Computed values

At the HISS level, a (110) slab of MgW4Ir5 [P4/mmm] (film thickness 7.9 Å) shows a calculated band-gap energy of 0.00 eV. At the HSE06 level, a (001) slab of SrCa4Au2 [P2_1/m] (film thickness 8.1 Å) shows a calculated band-gap energy of 0.00 eV. At the r2SCAN+rVV10 level, a (101) slab of Ti2Cr [I4/mmm] (film thickness 14.5 Å) shows a calculated band-gap energy of 0.00 eV. According to HISS, InBiTe [Pnma] has a calculated band-gap energy of 1.17 eV. According to HSE06+D3(BJ), InSb5Te9 [P31m] has a calculated band-gap energy of 0.41 eV. According to HISS+SOC, a (100) surface slab of Ba2As (≈10 Å thick, Ba → Ca substitution at the outermost Ba sites) has a calculated band-gap energy of 0.00 eV. At the BEEF-vdW level, LuPd2Au2 [C2/m] shows a calculated band-gap energy of 0.00 eV. At the PBEsol level, Pt2Pd3Zn2 [C2/m] shows a calculated band-gap energy of 0.00 eV. According to HSE06, a (100) slab of Ba2HfSe4 [I4/mmm] (film thickness 12.8 Å) has a calculated band-gap energy of 1.41 eV. According to HSEsol, the (010) surface of LiSeAsS [Cm] (10.6 Å film) has a calculated band-gap energy of 1.42 eV. According to HISS, a (100) slab of Cs2CaI4 [I4/mmm] (film thickness 15.1 Å) has a calculated band-gap energy of 4.87 eV. According to r2SCAN0, La2BiSbO8 [I-4] has a calculated band-gap energy of 4.43 eV.